PBEsol ΔSCF on r2SCAN+rVV10 geometries predicts that an N atom (in ClH3NSi; bonded to 2 H and Si; accepting an H bond from N) of the adsorbed product of the step N-SiHCl2* + NH3 → N-SiHCl(NH2)* + HCl (earlier: SiHCl3 binds at N-H and loses Cl as HCl) on β-Si3N4(0001) with 6.0 NH2 and 6.0 NH per nm² (coverage 0.67 per nm²) (remark: its lab check passed, but had no case like this; the product may have lower forms) has a core-level N 1s binding energy (from the vacuum level of the adsorbate-free surface, calibrated to one measured line) of 403.38 eV and a core-level N 1s binding-energy shift (relative to the substrate's own line) of 2.82 eV.
r2SCAN ΔSCF on r2SCAN+rVV10 geometries predicts that an N atom (in C8H26N4Zr; bonded to H, 2 C and Zr; donating an H bond to O; one of 2 alike) of reacted Zr(NMe2)4 (turned into C8H26N4Zr (with H2 from the slab, on O)) on OH-terminated amorphous SiO2 (4.1 OH nm⁻²) (surface concentration Γ = 0.69 nm⁻²) (remark: its lab check passed, but had no case like this; one small patch, and a learned potential made the glass; the surface is metastable, as it has a lower form; other products may be lower) has a core-level N 1s binding energy (from the vacuum level of the adsorbate-free surface, calibrated to one measured line) of 405.37 eV.